SiP2S6 (R3) was studied in r2SCAN+rVV10 and r2SCAN (remark: signs depend on the cell's orientation), where its piezoelectric constant d11 equals 0.0 pC/N, its piezoelectric constant d14 equals 0.6 pC/N, its piezoelectric constant d15 equals 4.6 pC/N, its piezoelectric constant d22 equals -2.9 pC/N, its piezoelectric constant d31 equals -0.1 pC/N and its piezoelectric constant d33 equals 1.0 pC/N.

FeV(P2O7)2 (P1) was studied in r2SCAN+U and HSE06 (remark: signs depend on the cell's orientation), where its piezoelectric constant d11 equals -1.4 pC/N, its piezoelectric constant d12 equals 3.1 pC/N, its piezoelectric constant d13 equals -2.3 pC/N, its piezoelectric constant d14 equals -1.2 pC/N, its piezoelectric constant d15 equals 4.6 pC/N and its piezoelectric constant d16 equals 6.4 pC/N.

Within r2SCAN+rVV10 and r2SCAN, Mg3BiSb (P3m1, trigonal) (remark: signs depend on the cell's orientation) is found to have a piezoelectric constant d15 of -7.0 pC/N, a piezoelectric constant d22 of 3.7 pC/N, a piezoelectric constant d31 of -0.3 pC/N and a piezoelectric constant d33 of -0.2 pC/N.

La3Y13O24 (P1, triclinic) was studied in r2SCAN (remark: signs depend on the cell's orientation), where its piezoelectric constant d11 equals 0.5 pC/N, its piezoelectric constant d12 equals -0.3 pC/N, its piezoelectric constant d13 equals 0.0 pC/N, its piezoelectric constant d14 equals -0.4 pC/N, its piezoelectric constant d15 equals -0.3 pC/N and its piezoelectric constant d16 equals 0.3 pC/N.

Within r2SCAN+U and HSE06, InGeMoO6 (P42nm, tetragonal) (remark: signs depend on the cell's orientation) is found to have a piezoelectric constant d15 of 7.1 pC/N, a piezoelectric constant d31 of 0.5 pC/N and a piezoelectric constant d33 of -1.6 pC/N.

Within r2SCAN+U and HSE06, MgW2O6 (Pmn21, orthorhombic) (remark: signs depend on the cell's orientation) is found to have a piezoelectric constant d15 of -8.2 pC/N, a piezoelectric constant d24 of -15.8 pC/N, a piezoelectric constant d31 of 1.7 pC/N, a piezoelectric constant d32 of -21.6 pC/N and a piezoelectric constant d33 of 11.3 pC/N.

Within r2SCAN+U and HSE06, GaCrSbO6 (P42nm) (remark: signs depend on the cell's orientation) is found to have a piezoelectric constant d15 of 2.9 pC/N, a piezoelectric constant d31 of 0.2 pC/N and a piezoelectric constant d33 of -0.2 pC/N.

Sm3Sb5O12 (I-43m, cubic) was studied in r2SCAN (remark: signs depend on the cell's orientation), where its piezoelectric constant d14 equals 6.7 pC/N.

ordered ZnTe0.5Se0.5 (R3m, rhombohedral) was studied in r2SCAN+rVV10 and r2SCAN (remark: signs depend on the cell's orientation), where its piezoelectric constant d15 equals 0.3 pC/N, its piezoelectric constant d22 equals 0.7 pC/N, its piezoelectric constant d31 equals 0.4 pC/N and its piezoelectric constant d33 equals -0.2 pC/N.

Hg(OH)F (P212121) was studied in r2SCAN (remark: signs depend on the cell's orientation), where its piezoelectric constant d14 equals 0.7 pC/N, its piezoelectric constant d25 equals 3.8 pC/N and its piezoelectric constant d36 equals 0.7 pC/N.

Within r2SCAN+rVV10 and r2SCAN, Y4AgBiS8 (R3m, rhombohedral) (remark: signs depend on the cell's orientation) is found to have a piezoelectric constant d15 of 4.3 pC/N, a piezoelectric constant d22 of 1.4 pC/N, a piezoelectric constant d31 of -0.7 pC/N and a piezoelectric constant d33 of 4.4 pC/N.

ZnInGaSe2S2 (C2, monoclinic) was studied in r2SCAN (remark: signs depend on the cell's orientation), where its piezoelectric constant d34 equals 3.2 pC/N and its piezoelectric constant d36 equals -2.3 pC/N.